Computed values

Crystal & Space group & Theory & Net magnetic moment [μB per atom] \\
\hline
YBi$_{7}$W$_{2}$Te$_{2}$O$_{24}$ & P1, no. 1 & r2SCAN+U & 0.00 \\
LiAg5Br6 & P3m1 & r2SCAN+D4 & 0.00 \\